First-principles data

1. c-boron nitride, Cu interstitial defect, charge state -1: DFT-HSE06 (remark: from a small supercell, whose images affect the defect strongly) distance between Cu and its 4th closest N neighbour 1.94 Å, bond-stretching force constant k between Cu and its 4th closest N atom 7.6 eV/Å²